According to r2SCAN+rVV10, YBiO₂I₂ (P4mm) has an E_form of -2.07 eV per atom. According to r2SCAN+rVV10, MgSc2Br6 (C2/m) has an E_form of -1.75 eV per atom. According to r²SCAN, Ta₄GaC₂As (P-6m2) has an E_form of -0.60 eV per atom. According to r²SCAN, TiCo5 (Cmmm) has an E_form of -0.10 eV per atom.